DFT results

According to DFT (PBEsol), the cubic ZrIrCoZn (110) surface [No. 216] (4.3 Å slab) has a density of states within about 0.2 eV of the Fermi energy of 0.875 states/eV per atom.

According to r2SCAN meta-GGA, the tetragonal RhCu4Al5 (110) surface [No. 83] (4.6 Å slab) has a density of states within about 0.2 eV of the Fermi energy of 0.449 states/eV per atom.

According to HSE06+D3(BJ), monoclinic IrSnS4 [No. 10] has a density of states within about 0.2 eV of the Fermi energy of 0.303 states/eV per atom.

According to vdW-DF, the hexagonal Ni2SnSb (11-20) surface [No. 187] (7.8 Å slab) has a density of states within about 0.2 eV of the Fermi energy of 0.760 states/eV per atom.

According to r2SCAN meta-GGA, the Heusler MnCu2In (110) surface (6.5 Å slab) (remark: doubtful) has a density of states within about 0.2 eV of the Fermi energy of 0.421 states/eV per atom.

According to HSE06 hybrid DFT, the trigonal IrRhPd (10-10) surface [No. 164] (4.7 Å slab) has a density of states within about 0.2 eV of the Fermi energy of 0.877 states/eV per atom.

At the HSE06 hybrid DFT level, the hexagonal WCo5 (10-10) surface [No. 189] (7.5 Å slab) (remark: doubtful: the cells may be in different spin or electronic states, so their differences needn't come from the stated change) shows a density of states within about 0.2 eV of the Fermi energy of 0.383 states/eV per atom, an electron spin polarization in an energy window around EF of 20.26 % and a highest spin magnetic moment among all atomic sites of 2.032 μB.

According to SG4, tetragonal ZnSnBi2 [No. 122] has a density of states within about 0.2 eV of the Fermi energy of 0.107 states/eV per atom.

According to DFT (PBEsol), monoclinic La3IrPt [No. 12] has a density of states within about 0.2 eV of the Fermi energy of 0.693 states/eV per atom, a G_Hill of 18.61 GPa, a Young's modulus (Voigt–Reuss–Hill average) of 50.48 GPa, an isotropic Poisson ratio (VRH) of 0.356, a longitudinal sound velocity vl (polycrystalline) of 3.048 km s⁻¹ and a polycrystalline transverse sound velocity of 1.441 km s⁻¹.

At the DFT (PBEsol) level, rhombohedral SrTiSb2 [No. 166] shows a density of states within about 0.2 eV of the Fermi energy of 0.392 states/eV per atom, a mean Fermi velocity ⟨vF⟩ of 4.243 10⁵ m/s, a G_Hill of 27.10 GPa, a Young's modulus (Voigt–Reuss–Hill average) of 70.13 GPa, a C11 of 89.02 GPa and a C12 of 29.83 GPa.

At the r2SCAN meta-GGA level, HfCo2B2 [I4/mmm] shows a density of states within about 0.2 eV of the Fermi energy of 0.330 states/eV per atom.

According to r2SCAN meta-GGA, the orthorhombic Ca2Au3Al4Si2 (110) surface [No. 65] (8.1 Å slab) has a density of states within about 0.2 eV of the Fermi energy of 0.392 states/eV per atom.

At the BLYP level, the orthorhombic Sr2Ni3 (100) surface [No. 71] (6.3 Å slab) shows a density of states within about 0.2 eV of the Fermi energy of 1.283 states/eV per atom.

According to r2SCAN meta-GGA, rhombohedral Pt2AuSn4 [No. 166] has a density of states within about 0.2 eV of the Fermi energy of 0.305 states/eV per atom.

According to r2SCAN+SOC, the cubic TaNbVW (110) surface [No. 216] (9.0 Å slab) has a density of states within about 0.2 eV of the Fermi energy of 1.146 states/eV per atom.

According to HSE06 hybrid DFT, the cubic Ti3Zn2N (001) surface [No. 213] (8.4 Å slab) has a density of states within about 0.2 eV of the Fermi energy of 0.592 states/eV per atom.